Computed values

[r²SCAN] Zr4Ru5In [#123]: reflectance dip wavelength = 600 nm, reflectivity at the dip wavelength = 49 %
[r²SCAN] Pd5BiTe [#123]: reflectance dip wavelength = 420 nm, reflectivity at the dip wavelength = 40 %
[r2SCAN+rVV10] Sr2Rh3PdBi4 [#115]: reflectance dip wavelength = 390 nm, reflectivity at the dip wavelength = 30 %
[r²SCAN] La4SiN2 [#63]: reflectance dip wavelength = 510 nm, reflectivity at the dip wavelength = 35 %